Crystal  Space group  Method  Result
CaYAu2  No. 123  DFT (r2SCAN)  average Ca Bader charge 1.38 e; average Y Bader charge 1.72 e; average Au Bader charge -1.55 e
Y3RhAu2Zn3  No. 189  DFT (r2SCAN)  average Y Bader charge 1.72 e; average Rh Bader charge -1.36 e; average Au Bader charge -1.75 e; average Zn Bader charge -0.11 e
V5Mn4Ru  No. 123  DFT (r2SCAN)  average V Bader charge 0.70 e; average Mn Bader charge -0.56 e; average Ru Bader charge -1.24 e
K4Ge9O20  No. 88  DFT (r2SCAN)  average K Bader charge 0.88 e; average Ge Bader charge 2.52 e; average O Bader charge -1.31 e
Co4Si  No. 2  DFT (r2SCAN)  average Co Bader charge -0.03 e; average Si Bader charge 0.10 e
Ru2Si  I4/mmm  DFT (r2SCAN)  average Ru Bader charge -0.47 e; average Si Bader charge 0.93 e
Cs2Pt(CN)4Br2  No. 15  DFT (r2SCAN)  average Cs Bader charge 0.91 e; average Pt Bader charge 0.92 e; average C Bader charge 0.87 e; average N Bader charge -1.39 e; average Br Bader charge -0.33 e
Nb4AlSnC2  No. 187  DFT (r2SCAN)  average Nb Bader charge 1.17 e; average Al Bader charge -0.31 e; average Sn Bader charge -0.64 e; average C Bader charge -1.86 e
Zr6IrAl2  P-62m  DFT (r2SCAN)  average Zr Bader charge 0.93 e; average Ir Bader charge -2.59 e; average Al Bader charge -1.51 e
C18H30O2  No. 2  r2SCAN+rVV10  average C Bader charge 0.11 e; average H Bader charge 0.01 e; average O Bader charge -1.16 e
Mn3NbO8  No. 9  r2SCAN+U  average Mn Bader charge 1.95 e; average Nb Bader charge 2.86 e; average O Bader charge -1.09 e
Rb2SrI2Cl2  No. 139  r2SCAN+rVV10  average Rb Bader charge 0.87 e; average Sr Bader charge 1.57 e; average I Bader charge -0.81 e; average Cl Bader charge -0.84 e
AgZn2F6  No. 136  DFT (r2SCAN)  average Ag Bader charge 1.29 e; average Zn Bader charge 1.54 e; average F Bader charge -0.73 e
Ta2GaN  No. 194  DFT (r2SCAN)  average Ta Bader charge 1.10 e; average Ga Bader charge -0.45 e; average N Bader charge -1.75 e
Ti5CuSb2  I4/mcm  DFT (r2SCAN)  average Ti Bader charge 0.99 e; average Cu Bader charge -1.44 e; average Sb Bader charge -1.76 e
RhOF  No. 4  DFT (r2SCAN)  average Rh Bader charge 1.52 e; average O Bader charge -0.87 e; average F Bader charge -0.65 e
GaSi2Te6  No. 15  r2SCAN+rVV10  average Ga Bader charge 0.65 e; average Si Bader charge 0.87 e; average Te Bader charge -0.40 e
C3H6NO5PZn  P21/c  r2SCAN+rVV10  average N Bader charge -1.15 e; average H Bader charge 0.29 e; average Zn Bader charge 1.41 e; average C Bader charge 0.47 e; average P Bader charge 3.70 e; average O Bader charge -1.42 e
BiInSe2  C2/m  r2SCAN+rVV10  average Bi Bader charge 0.43 e; average In Bader charge 1.24 e; average Se Bader charge -0.83 e
Y12Cu6Al  No. 204  DFT (r2SCAN)  average Cu Bader charge -1.85 e; average Al Bader charge -2.62 e
SrMg5Si3  No. 63  DFT (r2SCAN)  average Sr Bader charge 1.43 e; average Mg Bader charge 1.52 e; average Si Bader charge -3.02 e
Sc8Se3S4  No. 12  DFT (r2SCAN)  average Sc Bader charge 1.48 e; average Se Bader charge -1.62 e; average S Bader charge -1.75 e
BaAg2GeTe3S  No. 1  r2SCAN+rVV10  average Ag Bader charge 0.19 e; average Ba Bader charge 1.46 e; average Ge Bader charge 0.70 e; average Te Bader charge -0.54 e; average S Bader charge -0.91 e
Cu2BrCl3  C2/m  r2SCAN+U+rVV10  average Cu Bader charge 0.96 e; average Br Bader charge -0.38 e; average Cl Bader charge -0.51 e